Computed values

DFT-r2SCAN gives CrVO4-type TiSiO4 a formation enthalpy of -3.0 eV per atom. r2SCAN+rVV10 gives Pt2Cu intermetallic (space group C2/m) a formation enthalpy of -0.1 eV per atom. DFT-r2SCAN predicts that sodium actinium sulfide (NaAcS2) (space group R-3m) has a formation enthalpy of -2.1 eV per atom. DFT-r2SCAN gives MoReB (space group Fmmm) a formation enthalpy of -0.3 eV per atom.